## amorphous SiO2 with 4.1 OH per nm², reaction O-H* + Si2Cl6 → O-SiCl3* + SiHCl3 (first ligand exchange; SiCl3 = trichlorosilyl), 1.45 nm² cell
transition-state theory on r²SCAN+rVV10 results
remark: this method missed its lab check on barriers; a lower path may exist; one patch of a glass that a learned potential made
log10(k_f/s⁻¹) at 300 °C starting from the adsorbed pre-reaction complex: -2.1
log10(k_f/s⁻¹) at 400 °C starting from the adsorbed pre-reaction complex: -0.1

## β-Si3N4(0001) with F and NH coverages of 6.0 and 6.0 nm⁻², respectively, ligand transfer F* + Hacac → acac* + HF, which hands acac to a top Si atom (originally bonded to 3 N and 1 F), 1.50 nm² surface cell
transition-state theory on HSE06-D3(BJ)//r²SCAN+rVV10 results
remark: r2SCAN+rVV10 missed its lab check on barriers
log10 of the rate coefficient in s⁻¹ for crossing the activation barrier from the adsorbed state, 150 °C: -11.3
log10 of the rate coefficient in s⁻¹ for crossing the activation barrier from the adsorbed state, 250 °C: -6.7
log10 of the rate coefficient in s⁻¹ for crossing the activation barrier from the adsorbed state, 350 °C: -3.6

## otherwise unpassivated InN(10-10) surface, reaction Ga(CH3)2* → GaCH3* + CH3* (decomposition of an adsorbed fragment; the group's CH3 moves to a surface In atom that is three or more bonds from its site, and its Ga atom bonds to a surface N atom that is two bonds from its site) at two bonded surface atoms (In-H and N-Ga(CH3)2), 1.61 nm² surface cell
transition-state theory on HSE06-D3(BJ)//r²SCAN+rVV10 results
remark: r2SCAN+rVV10 missed its lab check on barriers
decadic logarithm of the kinetic constant for passing over the barrier, k in s⁻¹, at 400 °C: 9.0
decadic logarithm of the kinetic constant for passing over the barrier, k in s⁻¹, at 550 °C: 9.6
decadic logarithm of the kinetic constant for passing over the barrier, k in s⁻¹, at 700 °C: 10.0

## stepped Si(001)-(2×1) with rebonded SB steps, H-terminated except at the reaction site, reaction In(CH3)3(g) → In(CH3)2* + CH3* (dissociative adsorption) at two neighbouring rebonded atoms at a step's foot (bare Si and bare Si), 4.73 nm² surface cell
transition-state theory on r²SCAN+rVV10 results
remark: this method missed its lab check on barriers; a barrierless path may exist; a lower path may exist
lg(k/s⁻¹), adsorbed state → TS, at 1000 °C: 11.3

## otherwise clean Ge(001)-2×1, strained by −3.0% in its plane, reaction SiH2Cl* → SiH2* + Cl* (decomposition of an adsorbed fragment; the group's Cl moves to a surface Ge atom that is three or more bonds from its site, and its Si atom bonds to a surface Ge atom that is two bonds from its site) at the two atoms of one dimer (Ge-SiH2Cl and Ge-Cl), 2.41 nm² cell
transition-state theory on RPBE//r²SCAN+rVV10 results
remark: r2SCAN+rVV10 missed its lab check on barriers; a higher saddle may lie on the way; a state with two lone dangling bonds may have a lower, spin-polarized form; other bonds change too; the reference surface relaxed to a lower form
decadic logarithm of the kinetic constant for passing over the barrier, k in s⁻¹, at 300 °C: 1.0
decadic logarithm of the kinetic constant for passing over the barrier, k in s⁻¹, at 400 °C: 2.6
decadic logarithm of the kinetic constant for passing over the barrier, k in s⁻¹, at 500 °C: 3.9

## Si0.5Ge0.5(100) with OH on the Si end and H on the Ge end of every dimer, alternating sides along the dimer row, reaction O-H* + TiCl4 → O-TiCl3* + HCl (first ligand exchange), 1.22 nm² surface cell
transition-state theory on HSE06-D3(BJ)//r²SCAN+rVV10 results
remark: r2SCAN+rVV10 missed its lab check on barriers; one random arrangement of the alloy
lg(k/s⁻¹), adsorbed state → TS, at 100 °C: 6.8
lg(k/s⁻¹), adsorbed state → TS, at 200 °C: 8.1
lg(k/s⁻¹), adsorbed state → TS, at 300 °C: 9.0
lg(k/s⁻¹), adsorbed state → TS, at 400 °C: 9.6

## (0001)-oriented GaN with a surface that is 2×2 reconstructed with N adatoms and otherwise covered by adsorbed hydrogen, reaction OH* + H* → H2O(g) (recombinative desorption) at an adatom and the nearest rest atom (N-H and Ga-OH), 1.05 nm² surface cell
transition-state theory on r²SCAN+rVV10 results
remark: this method missed its lab check on barriers; the products lie above the transition state; the saddle may be that of another motion
decadic logarithm of the kinetic constant for passing over the barrier, k in s⁻¹, at 700 °C: -0.5
decadic logarithm of the kinetic constant for passing over the barrier, k in s⁻¹, at 900 °C: 1.8
decadic logarithm of the kinetic constant for passing over the barrier, k in s⁻¹, at 1100 °C: 3.4

## Ru(10-10) + 6.5 Cl nm⁻² (terrace), etch step *RuO3 + *Cl → RuO3Cl(g) (the Ru is an adatom, and takes Cl from the terrace), 0.92 nm² surface cell
transition-state theory on RPBE//r²SCAN+rVV10 results
remark: not checked against measurements; a higher saddle may lie on the way; its electronic state is in doubt; r2SCAN+rVV10's magnetism here may be an artefact; the products lie above the transition state
decimal logarithm of the rate constant for surmounting the barrier (s⁻¹) at T = 25 °C: 2.9
decimal logarithm of the rate constant for surmounting the barrier (s⁻¹) at T = 250 °C: 6.7
decimal logarithm of the rate constant for surmounting the barrier (s⁻¹) at T = 600 °C: 8.7

## clean amorphous Al2O3 surface, ligand transfer O* + TiF4 → O-TiF3* + F*, which hands F to a top Al atom (originally bonded to 3 O), 1.11 nm² surface cell
transition-state theory on HSE06-D3(BJ)//r²SCAN+rVV10 results
remark: not checked against measurements; a higher saddle may lie on the way; one patch of a glass that a learned potential made
log10 of the rate coefficient in s⁻¹ for crossing the activation barrier from the adsorbed state, 150 °C: 6.0
log10 of the rate coefficient in s⁻¹ for crossing the activation barrier from the adsorbed state, 250 °C: 7.2
log10 of the rate coefficient in s⁻¹ for crossing the activation barrier from the adsorbed state, 350 °C: 8.1